Within r2SCAN meta-GGA, Hf-site Ti (TiHf) (site 1 of 3) in Hf5C4N [C2/m] (1/15 substitution) is found to have a unit-cell parameter a of 5.637 angstrom, a unit cell dimension b of 16.27 angstrom, a c-axis lattice parameter of 3.253 angstrom, an average distance from the dopant site to its 6 nearest neighbors of 2.259 angstrom and a relative change in volume per atom of -1.146 %.

Within r2SCAN+rVV10, C-site As (AsC) (site 2 of 2) in Y2C3N6 [C2/m] (1/9 substitution) (remark: doubtful) is found to have a theoretical width of the largest electronic gap close to EF of 1.082 eV.